formula  space group  case  expt.  functional  remark  result
1T-HfS2  P-3m1  -  -  GW (G₀W₀@PBE)  -  calculated lowest direct bandgap 2.811 eV
hexagonal WReS2Se2  P-6m2  under 6 GPa  -  PBE+D3(BJ)  doubtful  Fermi-level density of states 0.456 states/eV per atom
tetragonal ordered CdSe0.8Te0.2  I-4m2  -  -  PBE  -  harmonic mean of the directional hole effective masses 0.131 m0
orthorhombic ordered In0.5Ga0.25Al0.25As  Pmm2  -  -  PET-OMAD-S (machine-learned potential)  -  cell volume per atom 25.4 Å^3/atom
MgZnPI  P3m1  -  -  r2SCAN  -  CBM effective mass 0.23 m0
trigonal ordered WS1.5Se0.5  P3m1  -  -  rev-vdW-DF2  -  cell volume per atom 18.3 Å^3/atom
hexagonal SiC (silicon carbide)  P-6m2  -  SiC (α (6H), P63mc): density = 3.2 g/cm³  PBE  -  density 3.627 g/cc; mean nearest-neighbour distance 2.098 Å; lattice constant a 2.871 Å; unit cell dimension c 2.573 Å; minimum nearest-neighbour distance for Si 2.098 Å
monoclinic TaPt3S6Se2  P2/m  biaxially strained by +1% in the (100) plane  -  PBE+D3(BJ)  -  maximum first-shell Pt–neighbour separation r_max 2.526 Å; εzz (z normal to the (100) plane) -1.284 %